Compound, Space group, Case, Method, Remark, Result
Ga4P3As, "Amm2, no. 38", at 6 GPa, PBE, without LO-TO splitting, highest Γ-point phonon frequency 376 cm-1
Cr3TaCN3, P3m1, -1.6% uniaxial strain along [0001], PBEsol, -, mean atomic volume 8.6 Å³ per atom